| compound | case | theory | remark | result |
|---|---|---|---|---|
| amorphous In-Ga-Zn-O (In:Ga:Zn = 4:1:1) | O atom (bonded to 3 In and 1 Zn; 3.64 Å from the defect) at an O vacancy (charge +2; the missing O was bonded to 2 In and 1 Ga; nearest metals Ga at 2.2 Å, In at 2.3 Å, In at 2.4 Å, Zn at 3.0 Å and In at 3.0 Å) | r2SCAN meta-GGA | not checked against measurements; a learned potential made the glass; includes a lasting rearrangement of the glass; without the cell's charged background, about 0.2 eV higher per unit of positive charge; with the core hole its sign may differ | initial-state O 1s binding-energy shift (relative to its element's mean in the defect-free film) 0.27 eV; initial-state O 1s binding-energy shift (relative to the same atom without the defect) -0.07 eV |
| In-Ga-O in the amorphous phase (In:Ga at. ratio 1:1) | O atom (bonded to 1 In and 2 Ga; 3.64 Å from the defect) at an O vacancy (charge +2; the missing O was bonded to 3 In and 1 Ga; nearest metals In at 2.0 Å, In at 2.1 Å, Ga at 2.3 Å, In at 2.5 Å and Ga at 3.3 Å) | r2SCAN meta-GGA | not checked against measurements; a learned potential made the glass; without the cell's charged background, about 0.2 eV higher per unit of positive charge; with the core hole its sign may differ | initial-state O 1s binding-energy shift (relative to its element's mean in the defect-free film) 0.01 eV; initial-state O 1s binding-energy shift (relative to the same atom without the defect) 0.04 eV |
| Ga₂O₃ in the amorphous state | O atom (bonded to 3 Ga; 3.15 Å from the defect) at an O vacancy holding two H (charge +2; as one H on metal and a hydroxyl; the missing O was bonded to 3 Ga; nearest metals Ga at 1.8 Å, Ga at 1.9 Å, Ga at 2.3 Å, Ga at 3.0 Å and Ga at 3.7 Å) | r2SCAN meta-GGA | not checked against measurements; a learned potential made the glass; without the cell's charged background, about 0.2 eV higher per unit of positive charge; with the core hole its sign may differ | initial-state O 1s binding-energy shift (relative to its element's mean in the defect-free film) 0.34 eV; initial-state O 1s binding-energy shift (relative to the same atom without the defect) 0.16 eV |
| Ga-Zn-O in the amorphous phase (Ga:Zn at. ratio 1:5) | O atom (bonded to 4 Zn; 3.88 Å from the defect) at an O vacancy (charge +2; the missing O was bonded to 4 Zn; nearest metals Zn at 2.3 Å, Zn at 2.4 Å, Zn at 2.6 Å, Zn at 3.3 Å and Zn at 3.4 Å) | r2SCAN meta-GGA | not checked against measurements; a learned potential made the glass; without the cell's charged background, about 0.2 eV higher per unit of positive charge; with the core hole its sign may differ | initial-state O 1s binding-energy shift (relative to its element's mean in the defect-free film) -0.06 eV; initial-state O 1s binding-energy shift (relative to the same atom without the defect) -0.32 eV |
| amorphous In-Ga-Zn-O (In:Ga:Zn = 2:1:3) | O atom (neighbours Ga at 1.85 Å (which has 4 O), Zn at 1.99 Å (4 O), Zn at 2.05 Å (4 O), Zn at 2.06 Å (4 O)), quenched structure 3, no defects | r2SCAN meta-GGA | not checked against measurements; a learned potential made the glass | initial-state O 1s binding-energy shift (relative to its element's mean in the defect-free film) 0.65 eV |
| amorphous In-Ga oxide (In:Ga = 2:1) | O atom (bonded to 3 In and 1 Ga; 3.19 Å from the defect) at an O vacancy (charge +2; the missing O was bonded to 2 In and 1 Ga; nearest metals In at 2.0 Å, In at 2.1 Å, Ga at 2.4 Å, In at 2.9 Å and Ga at 3.4 Å) | r2SCAN meta-GGA | not checked against measurements; a learned potential made the glass; includes a lasting rearrangement of the glass; without the cell's charged background, about 0.2 eV higher per unit of positive charge; with the core hole its sign may differ | initial-state O 1s binding-energy shift (relative to its element's mean in the defect-free film) -0.16 eV; initial-state O 1s binding-energy shift (relative to the same atom without the defect) -0.02 eV |
| In-Zn-O in the amorphous phase (In:Zn at. ratio 1:2) | O atom (bonded to 1 In and 3 Zn; 3.52 Å from the defect) at an O vacancy (charge +2; the missing O was bonded to 5 Zn; nearest metals Zn at 2.0 Å, Zn at 2.1 Å, Zn at 2.1 Å, Zn at 2.5 Å and Zn at 2.5 Å) | r2SCAN meta-GGA | not checked against measurements; a learned potential made the glass; includes a lasting rearrangement of the glass; without the cell's charged background, about 0.2 eV higher per unit of positive charge; with the core hole its sign may differ | initial-state O 1s binding-energy shift (relative to its element's mean in the defect-free film) -0.51 eV; initial-state O 1s binding-energy shift (relative to the same atom without the defect) -0.44 eV |
| amorphous In-Ga-Zn-O (In:Ga:Zn = 2:3:1) | O atom (bonded to 2 In and 2 Ga; 2.60 Å from the defect) at an O vacancy holding two H (charge 0; as two H on metals; the missing O was bonded to 1 In and 2 Ga; nearest metals Ga at 1.8 Å, In at 2.2 Å, Ga at 2.4 Å, Ga at 3.4 Å and Ga at 3.8 Å) | r2SCAN meta-GGA | not checked against measurements; a learned potential made the glass; with the core hole its sign may differ | initial-state O 1s binding-energy shift (relative to its element's mean in the defect-free film) 0.10 eV; initial-state O 1s binding-energy shift (relative to the same atom without the defect) -0.35 eV |
| amorphous In-Ga-Zn-O (In:Ga:Zn = 3:1:1) | O atom (bonded to 2 In and 1 Ga; 3.59 Å from the defect) at interstitial H (charge -1; as H on metal; nearest metals In at 1.9 Å, In at 2.2 Å, Ga at 2.8 Å, Zn at 2.9 Å and In at 2.9 Å) | r2SCAN meta-GGA | not checked against measurements; a learned potential made the glass; usually not the lowest form at this charge; without the cell's charged background, about 0.2 eV higher per unit of positive charge; with the core hole its sign may differ | initial-state O 1s binding-energy shift (relative to its element's mean in the defect-free film) -0.03 eV; initial-state O 1s binding-energy shift (relative to the same atom without the defect) 0.00 eV |
| In-Zn-O in the amorphous phase (In:Zn at. ratio 1:5) | O atom (bonded to 1 In and 3 Zn; 3.39 Å from the defect) at an O vacancy with one H 2.3 Å away (charge -1; as H on metal; the missing O was bonded to 1 In and 4 Zn; the metals nearest to the vacant site are Zn at 1.5 Å, Zn at 1.7 Å, Zn at 2.0 Å, Zn at 2.4 Å and In at 2.4 Å) | r2SCAN meta-GGA | not checked against measurements; a learned potential made the glass; it may ionize in a larger cell; metals trap two of the electrons, and in HSE06 such forms are almost never as stable as charge +1; without the cell's charged background, about 0.2 eV higher per unit of positive charge; with the core hole its sign may differ | initial-state O 1s binding-energy shift (relative to its element's mean in the defect-free film) 0.53 eV; initial-state O 1s binding-energy shift (relative to the same atom without the defect) -0.05 eV |
| amorphous In-Zn oxide (In:Zn = 1:3) | O vacancy holding two H (charge 0) | r2SCAN meta-GGA | not checked against measurements; a learned potential made the glass; with the core hole its sign may differ; some sites include a lasting rearrangement of the glass | initial-state O 1s binding-energy shift (averaged over the O within 4 Å of the defect, relative to the same atoms without it, mean over 7 sites) -0.01 eV; initial-state O 1s binding-energy shift (averaged over the O within 4 Å of the defect, relative to the same atoms without it, lowest of 7 sites) -0.07 eV; initial-state O 1s binding-energy shift (averaged over the O within 4 Å of the defect, relative to the same atoms without it, highest of 7 sites) 0.03 eV; scatter (1σ) of the initial-state O 1s binding-energy shift (among 7 sites, each averaged over the O within 4 Å of the defect, relative to the same atoms without it) 0.03 eV |
| amorphous In-Ga-Zn oxide (In:Ga:Zn = 3:2:1) | O atom (bonded to 1 In and 2 Ga; 2.49 Å from the defect) at an O vacancy holding two H (charge 0; as two H on metals; the missing O was bonded to 1 In, 1 Ga and 1 Zn; nearest metals Ga at 1.8 Å, Zn at 1.9 Å, In at 2.2 Å, Ga at 3.2 Å and Ga at 3.5 Å) | r2SCAN meta-GGA | not checked against measurements; a learned potential made the glass; with the core hole its sign may differ | initial-state O 1s binding-energy shift (relative to its element's mean in the defect-free film) 0.17 eV; initial-state O 1s binding-energy shift (relative to the same atom without the defect) -0.12 eV |
| In-Zn-O in the amorphous phase (In:Zn at. ratio 2:1) | O atom (bonded to 4 In; 2.99 Å from the defect) at interstitial H (charge -1; as a hydroxyl; nearest metals In at 2.4 Å, In at 2.7 Å, In at 2.7 Å, In at 2.8 Å and Zn at 2.8 Å) | r2SCAN meta-GGA | not checked against measurements; a learned potential made the glass; the structure isn't a minimum in HSE06; it may ionize in a larger cell; metals trap two of the electrons, and in HSE06 such forms are almost never as stable as charge +1; without the cell's charged background, about 0.2 eV higher per unit of positive charge; with the core hole its sign may differ | initial-state O 1s binding-energy shift (relative to its element's mean in the defect-free film) -0.20 eV; initial-state O 1s binding-energy shift (relative to the same atom without the defect) -0.39 eV |
| amorphous InGaZnO₄ with a low mass density of 5.53 g cm⁻³ | O atom (bonded to 1 In, 2 Ga and 1 Zn; 2.90 Å from the defect) at interstitial H (charge +1; as a hydroxyl; nearest metals Ga at 2.3 Å, Zn at 2.4 Å, Zn at 2.5 Å, Zn at 2.5 Å and Ga at 2.9 Å) | r2SCAN meta-GGA | not checked against measurements; a learned potential made the glass; without the cell's charged background, about 0.2 eV higher per unit of positive charge; with the core hole its sign may differ | initial-state O 1s binding-energy shift (relative to its element's mean in the defect-free film) 0.04 eV; initial-state O 1s binding-energy shift (relative to the same atom without the defect) -0.11 eV |
| amorphous In-Ga-Zn-O (In:Ga:Zn = 1:3:2) | O atom (bonded to 2 Ga and 1 Zn; 2.81 Å from the defect) at an O vacancy with one H 3.9 Å away (charge -1; as H on metal; the missing O was bonded to 2 Ga and 1 Zn; the metals nearest to the vacant site are Zn at 1.2 Å, Ga at 1.8 Å, Ga at 2.2 Å, Zn at 3.1 Å and Zn at 3.6 Å) | r2SCAN meta-GGA | not checked against measurements; a learned potential made the glass; metals trap two of the electrons, and in HSE06 such forms are almost never as stable as charge +1; includes a lasting rearrangement of the glass; without the cell's charged background, about 0.2 eV higher per unit of positive charge; with the core hole its sign may differ | initial-state O 1s binding-energy shift (relative to its element's mean in the defect-free film) -0.35 eV; initial-state O 1s binding-energy shift (relative to the same atom without the defect) 0.20 eV |
| In-Ga-O in the amorphous phase (In:Ga at. ratio 1:2) | O atom (bonded to 1 In and 2 Ga; 2.67 Å from the defect) at an O vacancy holding two H (charge +2; as one H on metal and a hydroxyl; the missing O was bonded to 3 Ga; nearest metals Ga at 1.8 Å, Ga at 2.3 Å, Ga at 2.7 Å, Ga at 3.0 Å and Ga at 3.0 Å) | r2SCAN meta-GGA | not checked against measurements; a learned potential made the glass; without the cell's charged background, about 0.2 eV higher per unit of positive charge; with the core hole its sign may differ | initial-state O 1s binding-energy shift (relative to its element's mean in the defect-free film) -0.12 eV; initial-state O 1s binding-energy shift (relative to the same atom without the defect) 0.28 eV |
| Ga-Zn-O in the amorphous phase (Ga:Zn at. ratio 2:1) | O atom (bonded to 2 Ga and 1 Zn; 2.53 Å from the defect) at interstitial H (charge -1; as a hydroxyl; nearest metals Ga at 2.4 Å, Zn at 2.4 Å, Zn at 2.5 Å, Ga at 3.0 Å and Ga at 3.4 Å) | r2SCAN meta-GGA | not checked against measurements; a learned potential made the glass; metals trap two of the electrons; includes a lasting rearrangement of the glass; without the cell's charged background, about 0.2 eV higher per unit of positive charge; with the core hole its sign may differ | initial-state O 1s binding-energy shift (relative to its element's mean in the defect-free film) -0.26 eV; initial-state O 1s binding-energy shift (relative to the same atom without the defect) -0.51 eV |
| amorphous Ga-Zn oxide (Ga:Zn = 1:1) | O atom (neighbours Ga at 1.83 Å (which has 4 O), Zn at 1.94 Å (4 O), Zn at 2.01 Å (5 O); 1.5 Å from the defect) at an O vacancy (charge +2; the missing O was bonded to 4 Zn; nearest metals Zn at 1.8 Å, Zn at 2.1 Å, Zn at 2.4 Å, Zn at 2.5 Å and Ga at 3.0 Å) | r2SCAN meta-GGA | not checked against measurements; a learned potential made the glass; without the cell's charged background, about 0.2 eV higher per unit of positive charge; with the core hole its sign may differ | initial-state O 1s binding-energy shift (relative to its element's mean in the defect-free film) -0.09 eV; initial-state O 1s binding-energy shift (relative to the same atom without the defect) 0.47 eV |
| amorphous In-Ga-Zn-O (In:Ga:Zn = 1:3:6) | O atom (bonded to 1 In, 1 Ga and 1 Zn; 3.58 Å from the defect) at an O vacancy holding one H (charge -1; as H on metal; the missing O was bonded to 1 In, 1 Ga and 2 Zn; nearest metals Zn at 1.6 Å, Zn at 1.8 Å, Ga at 2.2 Å, In at 2.3 Å and Zn at 2.6 Å) | r2SCAN meta-GGA | not checked against measurements; a learned potential made the glass; it may ionize in a larger cell; metals trap two of the electrons, and in HSE06 such forms are almost never as stable as charge +1; without the cell's charged background, about 0.2 eV higher per unit of positive charge; with the core hole its sign may differ | initial-state O 1s binding-energy shift (relative to its element's mean in the defect-free film) -0.40 eV; initial-state O 1s binding-energy shift (relative to the same atom without the defect) -0.26 eV |
| In-Ga-O in the amorphous phase (In:Ga at. ratio 1:5) | O atom (bonded to 3 Ga; 3.80 Å from the defect) at an O vacancy with two H 3.9 and 4.1 Å away (charge 0; as two H on metals; the missing O was bonded to 3 Ga; the metals nearest to the vacant site are Ga at 2.1 Å, Ga at 2.1 Å, Ga at 2.8 Å, Ga at 2.9 Å and Ga at 2.9 Å) | r2SCAN meta-GGA | not checked against measurements; a learned potential made the glass; includes a lasting rearrangement of the glass; with the core hole its sign may differ | initial-state O 1s binding-energy shift (relative to its element's mean in the defect-free film) 0.24 eV; initial-state O 1s binding-energy shift (relative to the same atom without the defect) -0.38 eV |